First-principles data

Formula, Symmetry, System, Functional, Remark, Result
4H-SiC, -, "nearest-neighbor Mg_Si–Si_C pair, 4H polytype, charge -1, spin 1/2, on the quasi-cubic site of C and the quasi-cubic site of Si, about C3v symmetry, nucleus: C with 4 Si at 1.88 to 1.89 Å, 4.26 Å from the atom with the most spin, mean of 3 alike", r2SCAN on HSE06 geometries, in a test radical the isotropic part was over 25% off the all-electron value, "isotropic HFCC for ¹³C 3.59 MHz; dipolar part of the ¹³C hyperfine interaction, (A∥ − A_iso)/2 -0.16 MHz"
cubic C, Fd-3m, "Co_C, charge -1, spin 1, about C3v symmetry, nucleus: C with 3 C at 1.49 to 1.52 Å and 1 Co at 1.76 Å, 1.76 Å from the atom with the most spin, mean of 3 alike", DD-PBE0 on HSE06 geometries, -, "isotropic HFCC for ¹³C 3.02 MHz; dipolar part of the ¹³C hyperfine interaction, (A∥ − A_iso)/2 9.85 MHz; net spin within the atom's Voronoi cell 0.151 electrons"